Simulation summary

B_Si at the a-Ti0.50Si0.50/Si interface (wide sample 6, layer 1, site 5, nearest neighbors: 1 Ti, 4 Si) by a tunnelling model on HSE06 + SOC → log10 of the contact resistivity in Ω cm² -8.71
As dopant occupying Si site 1 in plane 1 of an amorphous Co0.50Si0.50 contact to Si (1 Co and 3 Si nearest neighbors, sample 2) by a tunnelling model on r2SCAN (VASP, relaxed) → log10 of the contact resistivity in Ω cm² -9.10
a-Ti0.50Si0.50/Si contact with Si-site S in the film (wide sample #4, site #1, neighbors 2 × Ti, 4 × Si) by a tunnelling model on r2SCAN (VASP, unrelaxed) → log10 of the contact resistivity in Ω cm² -9.36
Si-site P at the junction of amorphous Ti0.50(Si,Ge)0.50 with Si0.5Ge0.5 (sample no. 4, layer 3, site no. 1, local environment: 3 Ge, 1 Si) by a tunnelling model on r2SCAN (VASP, relaxed) → log10 of the contact resistivity in Ω cm² -9.30